DFT (LDA) run on Mo₂O₂ICl₇ in No. 1, 0.5 GPa finished: theoretical energy gap = 0.61 eV
DFT (LDA) run on Ca₂Ge₄Se₃S₃ in No. 10, fixed Ca₂Sn₄Se₃S₃ cell finished: harmonic average of the effective mass of holes over crystal directions = 0.283 mₑ